* a-In–Ga–Zn–O with cation ratio In:Ga:Zn = 1:2:1, O atom (bonded to 3 In and 1 Ga; 3.81 Å from the defect) at interstitial H (charge +1; as a hydroxyl; nearest metals Zn at 2.5 Å, Zn at 2.5 Å, Zn at 2.5 Å, Ga at 3.2 Å and Ga at 3.2 Å): LAK on r2SCAN geometries (remark: such values missed their lab check; a learned potential made the glass) ¹⁷O C_Q -2.82 MHz